We ran TM on the Cd_In defect (site 7 of 8) in ordered InP0.5As0.375Sb0.125 in Cm (1 in 16) and found that its calculated occupied-unoccupied gap is 0.000 eV.

When the Va_Fe^{0} defect in Ca3FeN3 in P6_3/m (28-atom cell, from the pure elements) is calculated with DFT (PBEsol), the E_f is 4.03 eV.

We ran hybrid DFT (HSE06) on the Al_Ga^{0} defect (site 2 of 2) in InGa4AlN6 in R3 (24-atom cell) and found that its calculated max. energy gap near E_F is 3.100 eV and its calculated occupied-unoccupied gap is 3.100 eV.

When the S_O defect (site 1 of 2) in NaLa2TaO6 in R3 (1 in 24) is calculated with SevenNet-0 (machine-learned potential), the energy of substitution is 3.24 eV.